c-Si, C–Sn complex (C_i–Sn_Si), charge -1, spin 1/2, about Cs symmetry, nucleus: Si with 1 C at 1.76 Å and 2 Si at 2.29 Å, with the most spin by r2SCAN on HSE06 geometries (remark: probably depends on the cell's size) => net spin on the atom (in its Voronoi cell) 0.317 electrons